Computed values

ilmenite-type VCuO₃ in R3̄, Sr at the vanadium position, substitution level 1/8 by rMS-RPBEl -> total spin magnetic moment of the cell 3 μB, highest spin magnetic moment among all atomic sites 0.431 μB
CuCsBr₃ in I4/mmm, neutral Cu vacancy (4-fold site), 30-atom supercell by PBEsol (remark: doubtful: the moment doesn't fit the electron count, so bands are partly filled on this k-mesh) -> total spin magnetic moment of the cell 1.21 μB, highest spin magnetic moment among all atomic sites 0.303 μB
KNbO3 in P4mm, Eu substituting for K, 16.7% Eu by optPBE-vdW (remark: doubtful) -> total spin magnetic moment of the cell 6.817 μB, highest spin magnetic moment among all atomic sites 6.474 μB
Hg₃SeTe₂ in P3m1, neutral Hg-on-Se antisite defect (site 2 of 2), 36-atom supercell by PBEsol (remark: doubtful) -> total spin magnetic moment of the cell 0.189 μB, highest spin magnetic moment among all atomic sites 0.021 μB